First-principles data

At the PET-MAD-S 1.6 (machine-learned potential) level, VWB4 (space group Pmmm) shows a formation energy of -0.4 eV per atom. According to rev-vdW-DF2, TaPtSe3Te (space group Cm, No. 8) has a formation energy of -0.5 eV per atom. According to DFT-PBEsol, Ag2CuSiSe4 (space group I-42m) has a formation energy of -0.1 eV per atom. According to hybrid DFT (HSE06), Nb3V2Te4 (space group Cm, No. 8) (remark: doubtful: it includes the strain energy of another functional's geometry) has a formation energy of -0.4 eV per atom. According to RPA@r2SCAN, Ta2P (space group I4/mcm) has a formation energy of -0.6 eV per atom. According to N12, In6N4PAs (space group P3m1, No. 156) has a formation energy of 0.2 eV per atom. According to SevenNet-l3i5 (machine-learned potential), Mn2CrSi (space group I4/mmm, No. 139) (remark: doubtful: it relaxed to a cell whose proportions differ from the given one's by over 8%) has a formation energy of -0.4 eV per atom. According to r2SCAN+D3(BJ), Ta2Se8ICl (space group P1, No. 1) has a formation energy of -0.6 eV per atom. According to PET-OMat-S (machine-learned potential), HgSb2 (space group P-3m1) has a formation energy of 0.0 eV per atom. At the PET-OMAD-S (machine-learned potential) level, TiZnCu (space group P6/mmm, No. 191) shows a formation energy of -0.2 eV per atom. At the SevenNet-0 (machine-learned potential) level, La4AgO7 (space group C2/m, No. 12) shows a formation energy of -2.9 eV per atom. At the DFT-PBEsol level, Ag12Sn2BiAs (space group I4/mmm, No. 139) shows a formation energy of 0.0 eV per atom.